## CdTi4SnC2 [P-6m2]
mBEEF results
mean density of states in a window of roughly ±0.2 eV centred on EF: 0.355 states/eV per atom

## wolframite-type GaTaO4, (001) biaxial strain, ε = +2.4%
hybrid DFT (HSE06) results
volume per atom: 10.9 Å^3/atom

## Ga2STe2 [I41md]
hybrid DFT (HSE06) results
computed band gap Eg: 1.67 eV

## KVBrCl5 [Imm2]
DFT (PBEsol) results
formation enthalpy: -1.26 eV per atom

## half-Heusler ZrRhBi, (001) biaxial strain, ε = -1%
optB88-vdW results
volume per atom: 22.0 Å^3/atom

## V5RuSi2 [P-4m2], lattice parameters set to V5RuGe2 values
HSEsol results
computed band gap Eg: 0.00 eV

## rhombohedral BiAlO3 [R3c], +1.6% biaxial strain in the (11-20) plane
DFT-LDA results
computed band gap Eg: 2.83 eV

## NiAgAl [Cmcm]
PET-OMat-S (machine-learned potential) results
formation enthalpy: -0.29 eV per atom

## CsK4CuO2S [P4/mmm]
PBEsol+U results
computed minimum direct band gap: 1.690 eV

## Cu3Au-type VIr3
HISS results
mean density of states in a window of roughly ±0.2 eV centred on EF: 0.297 states/eV per atom
mean magnitude of the group velocity on the Fermi surface: 7.494 10⁵ m/s

## SrMgZn2 [Amm2]
hybrid DFT (HSE06) results
bulk modulus B0: 29 GPa

## AlSeI [C2/m]
HSE06+D3 results
remark: without LO-TO splitting
maximum zone-center phonon frequency (no LO-TO splitting): 441 cm^-1